First-principles data

compound & space group & method & Re(ε) at 633 nm & absorptive part ε_2 of the complex permittivity for 633 nm light \\
\hline
Rh2GeP & P21/c & r2SCAN & 16 & 23 \\
Zr-Ag-Al compound Zr2AgAl & Pmmm & r2SCAN & -3.2 & 16 \\
Sc-Zr-Ru compound Sc2Zr3Ru2 & C2/m & r2SCAN & 0.92 & 20 \\
La-Mg-Au-Ga compound LaMgAu2Ga2 & P-3m1 & r2SCAN & -1.2 & 13 \\
Cu-Ag-In compound CuAgIn & Pnma & r2SCAN & -18 & 23 \\
Ca-Ni-Zn compound CaNi2Zn4 & I4/mmm & r2SCAN & -2.3 & 13 \\
ZrIr2In7 & I4/mmm & r2SCAN & 1.2 & 17 \\
Nb-Ga compound NbGa2 & I41/amd & r2SCAN & -0.48 & 22 \\